Simulation summary

PBEsol ΔSCF on r2SCAN+rVV10 geometries gives an O atom (bonded to C and Hf, and to Ru of the surface; one of 2 alike) of intact adsorbed Hf(OtBu)4 on Ru(0001), with a quarter layer of O in hcp hollows (2×2) (coverage 0.57 per nm²) (remark: not checked against measurements; a bond of the surface opens) a core-level O 1s binding-energy shift (relative to O bonded to C and Hf in gaseous Hf(OtBu)4, after adding the adsorbate-free surface's work function) of -0.58 eV. DFT (r2SCAN) predicts that an extra H₂O molecule, whole or dissociated into two OH groups, in amorphous Ga-Zn oxide (Ga:Zn = 2:1) (mean over sites beside voids, Fermi level at the conduction band minimum, against water vapour) (remark: a learned potential made the glass; not checked against measurements, and a related check on crystals missed; without dispersion) has a defect formation energy in charge state 0, two-hydroxyl configuration of -1.03 eV and an E_f for the molecularly incorporated configuration, charge 0 of -0.82 eV. r2SCAN+rVV10 predicts that the band of the O-H stretch of hydrogen-bonded OH bonded to two Hf (the lower in wavenumber of 2 such; one mode per cell) at the reacting site after the step N-H* + MoO2Cl2 → N-MoO2Cl* + HCl on aminated monoclinic HfO2(001), with 3.8 bridging NH2 and 3.8 bridging OH per nm² (1.1 nm² cell) (remark: such values missed their lab check in r2SCAN+rVV10; the product may have lower forms) has a harmonic frequency of 2834 cm⁻¹ and a harmonic frequency of the deuterated isotopologue (D replacing H) of 2070 cm⁻¹. r2SCAN on r2SCAN+rVV10 geometries predicts that the reaction Si-O + HCl → Si-Cl + H-O of one molecule with one Si-O bond in BSG oxide with a 4:15 B-to-Si atomic ratio (simulation cell Si30B8O72) (at one 1.62 Å bond picked as typical, with the attacked Si bonded to 4 O, and the leaving O to 2 Si at an angle of 151° to the bond) (remark: barely checked against measurements; the glass is a bond-switching model; probably about 0.2 eV too low, to judge by coupled cluster on molecules) has a transition-state energy relative to the gas-phase molecule and pristine glass of 1.82 eV and a barrier height from the molecule's lowest-energy configuration adjacent to the bond of 2.05 eV. harmonic transition-state theory on optB88-vdW//rev-vdW-DF2 gives the reaction Al(CH3)3* → Al(CH3)2* + CH3* on Al/Ni-terminated NiAl(110) precovered with 1.2 dmap per nm² (1.64 nm² cell, dmap: 1-dimethylamino-2-propoxide) (remark: the same calculation in rev-vdW-DF2 missed its lab check on clean surfaces' barriers; counts from the reactant's rearranged layer; the top may be too high, as its layer is in a higher form than the reactant's; the search may have missed a lower arrangement of the layer; may be too fast, as any rise to the separated fragments isn't counted) a log10 of the reactive uptake coefficient at 300 °C, excluding site blocking by the layer of -0.2. hybrid DFT (HSE06) predicts that a Hf vacancy defect next to a P atom occupying a Si lattice site (Vac_Hf–P_Si) in zircon-type hafnium silicate (charge 0, spin 1/2, about C1 symmetry, nucleus: Hf with 8 O at 2.10 to 2.27 Å, 4.55 Å from the atom with the most spin) (remark: this charge is never the stable one; the isotropic part lacks core polarization) has a Hf-177 isotropic HFCC of -1.41 MHz and an axial part (A∥ − A_iso)/2 of the ¹⁷⁷Hf hyperfine tensor of -0.05 MHz. ωB97M-V//r2SCAN+rVV10 gives the etch reaction SrF2(s) + 2 PMe3(g) → SrF2(PMe3)2(g) of crystalline SrF2 in Fm-3m (remark: only r2SCAN+rVV10 has a lab check's verdict) an energy of the overall reaction per atom removed of 3.18 eV. DFT (r2SCAN) predicts that an In atom (bonded to 5 O; 3.53 Å from the defect) at an O vacancy (charge +2; the missing O was bonded to 4 In; nearest metals In at 2.4 Å, In at 2.4 Å, In at 2.6 Å, In at 2.7 Å and Ga at 3.3 Å) in amorphous indium gallium zinc oxide with an atomic ratio of In:Ga:Zn = 3:2:1 (remark: such values missed their lab check, which had only other elements; a learned potential made the glass; includes a lasting rearrangement of the glass) has a QCC C_Q for In-115 of -152 MHz and an electric field gradient asymmetry parameter of 0.52. DFT-PBEsol predicts that the band of the symmetric N-H stretch of weakly hydrogen-bonded NH2 bonded to Hf and Si (the higher in wavenumber of 2 such; one mode per cell) at the reacting site before the step N-HfCl(NH2)2* + NH3 → N-Hf(NH2)3* + HCl (earlier: HfCl4 binds at N-H and loses Cl as HCl, then NH3 replaces the grafted group's Cl with NH2, releasing HCl (twice)) on β-Si3N4(0001) with 6.0 NH2 and 6.0 NH per nm² (1.5 nm² cell) has an average length of the stretching bonds of 1.022 angstrom. harmonic transition-state theory on rev-vdW-DF2 gives the reaction Mo(N(CH3)2)4* → Mo(N(CH3)2)3* + N(CH3)2* on Mo(321) precovered with 7.2 C per nm² (1.67 nm² cell) (remark: this method missed its lab check on clean surfaces' barriers; the surface itself rearranges) a 300 °C reverse rate constant per site at unit coverages, log10(k/s⁻¹) of -13.3 and a log10 of the reactive uptake coefficient at 300 °C, excluding site blocking by the layer of 0.0. HISS predicts that oxygen vacancy in amorphous indium–gallium–zinc oxide (In:Ga:Zn atomic ratio 1:3:2) (mean over sites) (remark: a learned potential made the glass; not checked against measurements) has an ε(+2/0) below the CBM, with both charge states at the same site of 0.74 eV. r2SCAN on HSE06 geometries predicts that a Li atom occupying an Al lattice site next to a Be atom occupying an Al lattice site (Li_Al–Be_Al) in aluminum nitride (AlN) (charge -1, spin 1, about C1 symmetry, nucleus: Al with 4 N at 1.87 to 1.91 Å, 4.58 Å from the atom with the most spin) (remark: the isotropic part lacks core polarization) has a ²⁷Al isotropic hyperfine coupling constant of -12.2 MHz and a ²⁷Al anisotropic hyperfine constant b (A∥ = a + 2b) of 0.36 MHz. PBE0-D3(BJ)//ωB97X-D3(BJ) gives the gas-phase dissociative ionization e⁻ + V(NMe2) → V + NMe2⁺ (rearranged) + 2 e⁻ (remark: not checked against measurements; a ground state's spin is unsure) an Eth (thermochemical, 0 K) of 9.19 eV. DFT (r2SCAN) predicts that a Zn atom (bonded to 4 O at 1.89 to 2.02 Å) (the higher in coupling of 2 such) in a-Ga-Zn-O (cation ratio Ga:Zn = 1:2) (defect-free, quenched sample 7) (remark: such values missed their lab check; a learned potential made the glass) has an electric quadrupole interaction constant C_Q(⁶⁷Zn) of 26.3 MHz and an electric field gradient asymmetry parameter of 0.69. transition-state theory on rev-vdW-DF2 on r2SCAN+rVV10 geometries predicts that one He atom in LaAlO3 in the amorphous state (remark: not checked against measurements; a learned potential made the glass; uncertain by an order of magnitude or more; a real film may be far more permeable; in some cells the top is approximate, as no saddle converged) has a log10 permeability in mol/(m s Pa) at 25 °C (dilute-gas limit, median of 5 cells) of -34.5, a log10 permeability in mol/(m s Pa) at 200 °C (dilute-gas limit, median of 5 cells) of -26.7 and a log10 permeability in mol/(m s Pa) at 400 °C (dilute-gas limit, median of 5 cells) of -22.7. r2SCAN with HSE06 band edges predicts that an Er atom occupying an Al lattice site (Er_Al) in Al7BN8 in Cm, #8 (an ordered alloy, on the 4b site with 4 N neighbours at a mean 1.90 Å) (remark: the carriers may be the host's own; a further charge may be stable) has a minimum stable charge q_min of 0.00 e.